r2SCAN+rVV10 run on tetragonal (P42/nmc) HfO2 with La on 6.25% of the cation sites and compensating vacancies on 1.56% of the O sites, clamped to the polar phase's (111) plane at -2% biaxial strain, in its own lowest orientation, one quasi-random Hf30La2O63 cell (remark: not checked against measurements; the tetragonal cell is distorted, and is tetragonal only on average) finished: shortest pseudocubic lattice parameter = 5.079 Å, median of the three pseudocubic lattice parameters = 5.100 Å, longest pseudocubic lattice parameter = 5.153 Å
HISS run on α-quartz SiO2 in P3221, Ga on Si's site next to interstitial H, net spin 1 μB at charge -1 and 0 μB at charge -2, in a metastable form at charge -2 (remark: it has rearranged away from the named sites; one charge is never the lowest (negative U); the pair isn't bound at some charges; such barriers missed their lab check, and real ones can be far lower) finished: ΔEb for electron capture, q = -1 (classical, from potential energy curves along the configuration coordinate) = 0.12 eV, Marcus barrier for electron capture in charge state -1 = 0.07 eV
ωB97X-D3(BJ) run on reactant-complex minimum on the gas-phase potential energy surface for the addition WOF₄ + NH₃ → W(NH₂)(OH)F₄, spin multiplicity 1 finished: entropy with respect to the infinitely separated reactants (298 K, 1 bar) = -133.8 J/(mol K), sum of Hirshfeld atomic charges Σq over the fragment from reactant 1 = -0.33 e
hybrid DFT (HSE06) run on baddeleyite (ZrO₂), Si on the Zr site, charge +1, spin 1/2, about C1 symmetry, nucleus: Zr with 7 O at 2.04 to 2.30 Å, 3.51 Å from the atom with the most spin (remark: the isotropic part lacks core polarization) finished: ⁹¹Zr dipolar hyperfine term T (A∥ = a_iso + 2T) = -0.32 MHz
transition-state theory on HSE06-D3(BJ)//r2SCAN+rVV10 run on a-HfO₂ slab with 6.7 surface OH per nm², reaction OH* + MeSH → SMe* + H2O (MeSH = methanethiol), 1.19 nm² surface unit cell, gas-phase pressure of 10 Pa (remark: r2SCAN+rVV10 missed its lab check on sticking probabilities; an unconfirmed saddle; one patch of a glass that a learned potential made; the saddle may be that of another motion; with estimated vibrations) finished: Arrhenius activation energy for reaction from the adsorbed state (250 °C) = 0.42 eV, log10 k_fwd (k_fwd in s⁻¹, adsorbed reactant) at 250 °C = 9.4, log10 of the reaction probability at 250 °C = -0.9
r2SCAN+rVV10 run on monoclinic (P21/c) ZrO2 with Y on 6.25% of the cation sites, Ce on 3.12% of the cation sites and compensating vacancies on 1.56% of the O sites, stress-free, one quasi-random Zr29Y2CeO63 cell finished: cell angle beta = 98.7 deg, cell volume per cation = 35.51 Å^3
LAK on r2SCAN geometries run on a-InGaZnO₄ obtained at a quenching rate of 270 K ps⁻¹, O atom (bonded to 1 In and 2 Ga at 1.85 to 2.12 Å), non-defective cell, melt-quench realization 2 (remark: such values missed their lab check; a learned potential made the glass) finished: ¹⁷O C_Q = 5.15 MHz
ωB97M-V/SMD//B3LYP-D4 with no outer waters and a literature proton hydration energy run on acid dissociation equilibrium C₅H₉NO₄ ⇌ H⁺ + C₅H₈NO₄⁻ in aqueous solution, ligand, in any protonation state: L-glutamate (remark: this method missed its lab check; the method's mean absolute error on like measurements is 3.0 log units) finished: pK_a at 25 °C = 3.9, standard Gibbs free energy change for the reaction at 25 °C = 22.1 kJ mol⁻¹
DFT (PBEsol) run on Cu in Fm3̄m, cubic, solute element Sn at the (111)-oriented free surface, Sn adatom at an hcp hollow site on the terrace, unreconstructed vicinal (557) surface, A-type steps, terrace width 12.4 Å, one Sn per 7.6 Å of step length finished: perpendicular distance d⊥ above the bulk-terminated terrace = 2.03 Å, closest Sn-Cu contact = 2.56 Å
transition-state theory on optB88-vdW//r2SCAN+rVV10 run on bare Mo(110), reaction MoOCl4 → MoOCl3* + Cl* at a full inhibitor layer of butanal (bound by butanal → C4H7O* + ½ H2; 5.9 per nm²), 1.54 nm² cell, gas at 10 Pa (remark: not checked against measurements; an unconfirmed saddle; each molecule is taken to wait as the bound ion; the adsorbed precursor is ionized, so this holds only at about one per cell; the inhibitors move aside, over an unknown barrier; with estimated vibrations) finished: log10 k_fwd (k_fwd in s⁻¹, adsorbed reactant) at 400 °C = -3.2
DD-PBE0 on HSE06 geometries run on diamond cubic Si in Fd3̄m, cubic, Fe interstitial neighboring Al at a substitutional site, charge +1, spin 2, about Cs symmetry, nucleus: Si with 4 Si at 2.34 to 2.36 Å, 4.81 Å from the atom with the most spin, mean of 2 alike finished: local spin population from Voronoi analysis = 0.036 electrons
ωB97M-V//ωB97X-D3(BJ) run on gas-phase dissociative ionization e⁻ + AsCl2(NHtBu) → AsCl2 + NHtBu⁺ (rearranged) + 2 e⁻ (remark: not checked against measurements) finished: thermochemical threshold Eth(0 K) = 7.73 eV